DFT results

When a-Ru30Al45C25 (amorphized by a melt-quench cycle) is calculated with r2SCAN on PBEsol geometries (remark: some light atoms bonded to each other; not fully relaxed; a learned potential made the glass), the rough share of the projected density of states at the Fermi level (on Ru) is 83 %, the rough share of the projected density of states at the Fermi level (on Al) is 8 % and the rough share of the projected density of states at the Fermi level (on C) is 10 %.
We ran r2SCAN on PBEsol geometries on random substitution of aluminum by zirconium in cubic Al (Fm-3m, No. 225) (concentration of 2.9 per 100 host sites) and found that its rough share of the projected density of states at the Fermi level (on Al) is 82 % and its rough share of the projected density of states at the Fermi level (on Zr) is 18 %.
When random substitution of tungsten by titanium in hexagonal WC (P-6m2, No. 187) (2.9 defects per 100 lattice sites, i.e. 6% of the W sublattice) is calculated with r2SCAN on PBEsol geometries, the rough share of the projected density of states at the Fermi level (on W) is 77 %, the rough share of the projected density of states at the Fermi level (on C) is 14 % and the rough share of the projected density of states at the Fermi level (on Ti) is 9 %.
We ran r2SCAN on PBEsol geometries on random substitution of copper by tantalum in cubic Cu (Fm-3m, No. 225) (concentration of 5.8 per 100 host sites) and found that its rough share of the projected density of states at the Fermi level (on Cu) is 76 % and its rough share of the projected density of states at the Fermi level (on Ta) is 24 %.
We ran r2SCAN on PBEsol geometries on random substitution of silicon by tin in orthorhombic TiSi2 (Fddd, No. 70) (11.9 defects per 100 lattice sites, i.e. 18% of the Si sublattice) and found that its rough share of the projected density of states at the Fermi level (on Ti) is 78 %, its rough share of the projected density of states at the Fermi level (on Si) is 13 % and its rough share of the projected density of states at the Fermi level (on Sn) is 9 %.
When randomly placed Ti atoms on Sc sites in Al3Sc (Pm-3m) (5.8 per 100 lattice sites, or 23% of the Sc sites) is calculated with r2SCAN on PBEsol geometries, the rough share of the projected density of states at the Fermi level (on Sc) is 47 %, the rough share of the projected density of states at the Fermi level (on Al) is 26 % and the rough share of the projected density of states at the Fermi level (on Ti) is 27 %.
We ran r2SCAN on PBEsol geometries on randomly placed Zr atoms on Rh sites in Rh (Fm-3m) (12.0 per 100 lattice sites) and found that its rough share of the projected density of states at the Fermi level (on Rh) is 97 % and its rough share of the projected density of states at the Fermi level (on Zr) is 3 %.
We ran r2SCAN on PBEsol geometries on atomic site-swapping disorder in cubic Al2Pt (Fm-3m, No. 225) (degree of long-range order η = 0.00, 1 for perfect order, 0 for a random alloy) (remark: the lattice partly rebuilt itself on relaxing; a cell changed shape, which a film might not allow) and found that its rough share of the projected density of states at the Fermi level (on Al) is 30 % and its rough share of the projected density of states at the Fermi level (on Pt) is 70 %.